Simulation summary

CdHgSSe (space group P63mc, no. 186) by Stillinger-Weber (force field) => elastic stiffness c44 25.11 GPa, ν_VRH 0.297, polycrystalline longitudinal sound velocity 3.801 km s⁻¹, S-wave velocity of the polycrystalline material 2.042 km s⁻¹, Debye temperature from elastic constants 228.1 K
Pt2TiS3Se3 (space group P3m1, no. 156), (0001) in-plane biaxial strain of -4.5%, no out-of-plane cell relaxation by rVV10 (remark: without LO-TO splitting) => ω_max(Γ) 347 cm-1
Zn3S2Se (space group R3m, no. 160) by HSE => calculated E_gap 2.78 eV
TlAl2Ir3Mn3Ta3 (space group Imm2, no. 44), -0.75% equibiaxial strain in (001) by PET-OMat-S (machine-learned potential) => volume 14.8 Å3/atom